formula & case & method & remark & thermochemical threshold energy at 0 K [eV] \\
\hline
dissociative electron attachment to gas-phase C2F3Cl producing CFCl⁻ and CF2 & parent molecule: chlorotrifluoroethylene & B2GP-PLYP-D3(BJ)//ωB97X-D3(BJ) & not checked against measurements & 2.52 \\